Calculated properties

r2SCAN gives Ba2Pt (R-3m) a formation energy of -0.73 eV atom⁻¹.
r2SCAN gives a (112)-oriented LaCo2GeC surface (Cmcm) a surface energy of 1.23 J/m^2.
r2SCAN+rVV10 gives Ba3Hf2Se7 (I4/mmm) a volume of 29.6 Å³ per atom.
r2SCAN+U gives Ba7CrTi20O36 (P1) (remark: the magnetic order is undecided) a largest atomic magnetic moment of 3.00 μ_B, a J_s of 0.00 T and an energy change from FM to the most stable non-FM ordering of -16 meV per magnetic atom.
r2SCAN predicts that a (132)-oriented Mg3RhIn surface (Cmcm) has a work function φ of 3.91 eV.
HSE06 gives Ba2CuO2I (P2_1/m) a calculated bandgap energy of 3.92 eV.
r2SCAN+rVV10 gives Y5Sb3 (P6_3/mcm) (no spin) a volume of 27.3 Å³ per atom.
DD-RSH-CAM with spin-orbit coupling predicts that Tl2HgSnSe4 (I-42m) has a calculated bandgap difference (lowest direct − fundamental, DD-RSH-CAM) of 0.00 eV.